- Y2CuAl3 (P63/mmc): DFT (r2SCAN) colour CIELAB (L*) 78, colour CIELAB (a*) -2, colour CIELAB (b*) 1, colour CIELAB (C*) 2
- orthorhombic ZrZnGa (Pnma, no. 62): DFT (r2SCAN) colour CIELAB (L*) 75, colour CIELAB (a*) 0.00, colour CIELAB (b*) 2, colour CIELAB (C*) 2
- orthorhombic La2Ni3Ga2 (Cmcm, no. 63): DFT (r2SCAN) colour CIELAB (L*) 79, colour CIELAB (a*) 0.00, colour CIELAB (b*) 2, colour CIELAB (C*) 2
- RuRh4Ga5 (P4/mmm): DFT (r2SCAN) colour CIELAB (L*) 74, colour CIELAB (a*) -1, colour CIELAB (b*) 1, colour CIELAB (C*) 1
- tetragonal ordered Mg0.5Zn1.5Zr (P4/mmm, no. 123): DFT (r2SCAN) colour CIELAB (L*) 76, colour CIELAB (a*) 1, colour CIELAB (b*) -1, colour CIELAB (C*) 2
- rhombohedral Cu3Zn2Al2 (R-3m, no. 166): DFT (r2SCAN) colour CIELAB (L*) 78, colour CIELAB (a*) -1, colour CIELAB (b*) -2, colour CIELAB (C*) 2
- monoclinic Zr5N6 (C2/m, no. 12): DFT (r2SCAN) colour CIELAB (L*) 46, colour CIELAB (a*) 2, colour CIELAB (b*) -23, colour CIELAB (C*) 23
- hexagonal silver orthoborate (Ag3BO3) (P63/mmc, no. 194): r2SCAN+rVV10 colour CIELAB (L*) 48, colour CIELAB (a*) 0.00, colour CIELAB (b*) -6, colour CIELAB (C*) 6
- CaRhCu (Imma): DFT (r2SCAN) colour CIELAB (L*) 81, colour CIELAB (a*) -1, colour CIELAB (b*) 3, colour CIELAB (C*) 3
- hexagonal Pt2Zn3In2 (P63/mmc, no. 194): DFT (r2SCAN) colour CIELAB (L*) 84, colour CIELAB (a*) 1, colour CIELAB (b*) 25, colour CIELAB (C*) 25
- BaPt2In2 (P4/nmm): DFT (r2SCAN) colour CIELAB (L*) 81, colour CIELAB (a*) 1, colour CIELAB (b*) 14, colour CIELAB (C*) 14
- orthorhombic Sr3IrZn (Pmmn, no. 59): DFT (r2SCAN) colour CIELAB (L*) 72, colour CIELAB (a*) -1, colour CIELAB (b*) 2, colour CIELAB (C*) 2
- tetragonal MgZr8 (I4/mmm, no. 139): DFT (r2SCAN) colour CIELAB (L*) 80, colour CIELAB (a*) 1, colour CIELAB (b*) 1, colour CIELAB (C*) 1
- monoclinic Ba2Pt6GaSb (C2/m, no. 12): DFT (r2SCAN) colour CIELAB (L*) 78, colour CIELAB (a*) -1, colour CIELAB (b*) 1, colour CIELAB (C*) 1
- cubic La5Ir3Ga2 (I213, no. 199): DFT (r2SCAN) colour CIELAB (L*) 74, colour CIELAB (a*) 1, colour CIELAB (b*) -3, colour CIELAB (C*) 3
- tetragonal Ba2Pd4GaGe3 (P-4m2, no. 115): DFT (r2SCAN) colour CIELAB (L*) 84, colour CIELAB (a*) -6, colour CIELAB (b*) 19, colour CIELAB (C*) 20
- NbNi4Zn3 (R-3m): DFT (r2SCAN) colour CIELAB (L*) 82, colour CIELAB (a*) 0.00, colour CIELAB (b*) 2, colour CIELAB (C*) 2
- orthorhombic YPd2Zn5 (Immm, no. 71): DFT (r2SCAN) colour CIELAB (L*) 89, colour CIELAB (a*) 0.00, colour CIELAB (b*) 14, colour CIELAB (C*) 14
- rhombohedral Ta4Nb3Ni6 (R-3m, no. 166): DFT (r2SCAN) colour CIELAB (L*) 80, colour CIELAB (a*) 2, colour CIELAB (b*) -1, colour CIELAB (C*) 2
- cubic V3Fe (Pm-3n, no. 223): DFT (r2SCAN) colour CIELAB (L*) 85, colour CIELAB (a*) 0.00, colour CIELAB (b*) 4, colour CIELAB (C*) 4
- Sr2Ir4GeSb3 (P-4m2): DFT (r2SCAN) colour CIELAB (L*) 74, colour CIELAB (a*) 1, colour CIELAB (b*) 6, colour CIELAB (C*) 6
- tetragonal Ti2Pt9Ga (P4/mmm, no. 123): DFT (r2SCAN) colour CIELAB (L*) 83, colour CIELAB (a*) -2, colour CIELAB (b*) -1, colour CIELAB (C*) 2
- Ag2Al3 (P-1): DFT (r2SCAN) colour CIELAB (L*) 91, colour CIELAB (a*) 1, colour CIELAB (b*) 3, colour CIELAB (C*) 3
- orthorhombic TaRu6In5 (Cmmm, no. 65): DFT (r2SCAN) colour CIELAB (L*) 74, colour CIELAB (a*) 0.00, colour CIELAB (b*) -2, colour CIELAB (C*) 2